{"formula": "amorphous HfO2 with 6.7 OH/nm²", "case": "reaction C6H4N3* + H* → benzotriazole at a full inhibitor layer of benzotriazole (bound by benzotriazole + OH* → C6H4N3* + H2O; 4.2 per nm²), 1.19 nm² supercell", "xc": "ωB97M-V//r²SCAN+rVV10", "remark": "r2SCAN+rVV10 missed its lab check on layers' densities and losses; one patch of a glass that a learned potential made", "energy barrier to reaction [eV]": 0.53, "ΔE_rxn (adsorbed products) [eV]": 0.14, "energy of reaction to the separated products [eV]": 1.30, "energy of desorption of the volatile product [eV]": 1.16}